Computed values

r2SCAN+rVV10 run on BaS2 [I4/mcm] finished: mean phonon frequency (Ba) = 89 cm-1, mean phonon frequency (S) = 208 cm-1